Calculated properties

[r2SCAN+rVV10] Ga2GeI8 [C2/m]: shallow-donor binding energy in the hydrogenic effective-mass approximation = 181.17 meV, effective donor Bohr radius aD = 5.3 Å, effective static dielectric constant seen by a point charge = 8.1
[DFT-r2SCAN] TiLi4S4 [I-42m]: energy cost of the most favourable interchange of two atoms of different species = 2.20 eV
[DFT-r2SCAN] AlTiZr [P6_3/mmc], (11-24) slab: specific surface energy = 2.0 J/m^2
[DFT-HSE06] SmNaO2 [R-3m] (remark: 4f levels left out): calculated smallest valence-to-conduction band separation at the same k-point = 5.68 eV, calculated Eg (with SOC) = 5.62 eV
[r2SCAN+U] MnCo7Sr16Te8O48 [P-1]: D_calc = 5.99 g/cc, decomposition energy ΔEd (compound minus competing phases) = 0 meV/atom
[the study of adsorption in HSE06+D4 (starting from r2SCAN's structures)] Nb5GaSb2 [I4/mcm], (101) surface: O adsorption energy (HSE06+D4) = -2.43 eV
[DFT-r2SCAN] Cu2TbLiP2 [P-3m1] (remark: 4f moments left out): magnetic moment per atom = 0.0 μB/atom
[DFT-r2SCAN] Zr7O8N4 [P1], Cl interstitial: change in cell volume induced by one extra chlorine atom = 18.5 Å^3, change in the cell's net magnetic moment due to a single chlorine interstitial = 1 μB
[DFT-HSE06] Sn2K2Se3 [I2_13]: calculated energy band gap = 1.4 eV
[DFT-r2SCAN] AgTi2 [I4/mmm]: volume per atom = 17 Å^3/atom
[DFT-PBEsol] Rh2Pd13 [P-1]: bulk modulus = 208 GPa
[r2SCAN+rVV10] PtTe5 [P-3m1]: bulk modulus = 40 GPa
[DFT-r2SCAN] Bi3LaS6 [P2_1/m]: formation energy per atom = -0.9 eV atom⁻¹
[r2SCAN+rVV10] Bi2Te3-type In2Te3: sliding barrier ΔE_slide = 4.61 meV/Å², interlayer sliding barrier (at the harder gap if there are two) = 4.61 meV/Å²
[DFT-r2SCAN] chalcopyrite BeSiAs2 [I-42d]: volume per atom = 19 Å^3/atom
[DFT-r2SCAN] NiYLa2 [Pnma]: elongation of the Wulff shape = 1.08, flatness of the Wulff construction = 1, percentage area of the main crystallographic form in the equilibrium habit = 19 %, weighted surface energy of the Wulff shape = 0.88 J/m^2, formation energy ΔEf for a 5 nm crystallite = 0.039 eV atom⁻¹, equilibrium crystal shape (ECS) sphericity Ψ = 0.97
[DFT-r2SCAN] Ca4SrO5 [R-3m]: D_calc = 3.77 g/cc, decomposition energy ΔEd (compound minus competing phases) = 18 meV/atom, atomisation energy per atom = 5.59 eV atom⁻¹
[the study of a defect (r2SCAN, against HSE06's band edges)] SnCa7N6 [Ibam], Ir at the Sn position: formation energy of the defect with the Fermi level at mid-gap, under growth conditions that favour it = 0.79 eV
[r2SCAN+rVV10] In3Te2Se2 [C2/m], (40-1) slab: specific surface energy = 0.4 J/m^2
[DFT-HSE06] Bi2TeBr [R-3m]: calculated smallest valence-to-conduction band separation at the same k-point = 0.07 eV, calculated Eg (with SOC) = 0.00 eV
[r2SCAN+rVV10] Al2Sr3O6 [P2_1/c]: bulk modulus = 59 GPa
[r2SCANh] Mg16S15Br [I-43m]: calculated energy band gap = 0.0 eV
[DFT-r2SCAN] Ir5Sc6Li [Immm]: modulus of rigidity (G) = 71 GPa, Young's modulus (Y) = 184 GPa
[DFT-HSE06] InCu16La7O32 [C2]: volume per atom = 12 Å^3/atom